| Compound | Symmetry | Case | Functional | Remark | Result |
|---|---|---|---|---|---|
| amorphous In-Ga-O with In:Ga = 3:1 | - | In atom (with a share of the trapped electrons; neighbours O at 2.13, 2.17, 2.18 and 2.25 Å; nearest metal In at 3.07 Å; 1.74 Å from the defect) at an O vacancy (charge 0; the missing O was bonded to 4 In; nearest metals In at 1.7 Å, In at 2.2 Å, In at 2.4 Å, In at 2.8 Å and In at 3.3 Å) | HSE06 ΔSCF on r2SCAN geometries | not checked against measurements; a learned potential made the glass; it may ionize in a larger cell | In 3d chemical shift in binding energy, referenced to the average of all In sites in the defect-free film -0.61 eV |
| amorphous In-Ga-O with In:Ga = 1:2 | - | O atom (of a hydroxyl; neighbours Ga at 1.90 Å (which has 4 O), Ga at 1.94 Å (4 O); H at 0.979 Å; 0.98 Å from the defect) at interstitial H (charge +1; as a hydroxyl; nearest metals Ga at 2.4 Å, Ga at 2.4 Å, Ga at 3.0 Å, Ga at 3.1 Å and In at 3.4 Å) | LAK ΔSCF on r2SCAN geometries | a learned potential made the glass; without the cell's charged background, about 0.2 eV higher per unit of positive charge | O 1s chemical shift in binding energy, referenced to the average of all O sites in the defect-free film 2.51 eV |
| the aqueous cleavage of the Nb-O bond of NbO(OH)2-ONbO(OH)2 (a cluster model of Nb2O5) by F⁻ | - | 3 further explicit waters, etchant at 1 mol/L, a path on which the metal first binds the new group | ωB97M-V/SMD//B3LYP-D4 | this method missed its lab check; includes the metal's uptake of water; the metal may hold too few waters; forms with a further bridge, which can be much lower, were left out | reactant-complex free energy at 25 °C, referenced to the free reactants -21.1 kJ mol⁻¹; activation free energy from the separated reactants to the first transition state (Nb–F bond formation) at 25 °C -16.8 kJ mol⁻¹; Gibbs free energy of the intermediate (bond intact, new non-water ligand on the metal) relative to the separated reactants at 25 °C -61.2 kJ mol⁻¹; G_rel of the product complex (25 °C, reference: infinitely separated reactants) -27.9 kJ mol⁻¹ |
| monoclinic ZrO2 | No. 14 | tantalum interstitial defect | r²SCAN | - | Bader charge of the Ta atom in charge state -1 1.32 e |
| RuSi | No. 221 | [100] tensile test at a constant confining pressure of 8 GPa, other stresses relaxed, stress and strain measured from the hydrostatically compressed state | r²SCAN | past the first instability in r2SCAN | true axial stress σt under 10% tensile strain 31.9 GPa; true axial stress σt under 10.9% tensile strain 32.1 GPa; true axial stress σt under 12.5% tensile strain 31.4 GPa; true axial stress σt under 15% tensile strain 29.9 GPa |
| transition state of the gas-phase protolysis TaH3Cp2 + HBr → TaH2Cp2Br + H2 | - | on the S = 0 spin surface | ωB97X-D3(BJ) | - | r_H–H (bond being formed) 0.77 Å; Mayer bond index of the incipient H–H bond 0.82 |
| antipolar orthorhombic (Pbca) Hf0.5Zr0.5O2 with Sr on 3.12% of the cation sites and compensating vacancies on 1.56% of the O sites | - | clamped to the polar phase's (001) plane at -1% biaxial strain, in its own lowest orientation, one quasi-random Zr16Hf15SrO63 cell | GGA-PBEsol | not checked against measurements | ΔE relative to the polar Pca2_1 film -17.8 meV per formula unit |
| gaseous SiMe2(OMe)2 | - | name: dimethoxydimethylsilane | binary-encounter-Bethe (BEB) theory on G0W0 levels//ωB97X-D3(BJ) | not checked against measurements | total electron-impact ionization cross section Q_ion(100 eV) 18.5 Å²; total electron-impact ionization cross section Q_ion(200 eV) 14.8 Å²; total electron-impact ionization cross section Q_ion(500 eV) 8.77 Å²; total electron-impact ionization cross section Q_ion(1000 eV) 5.33 Å² |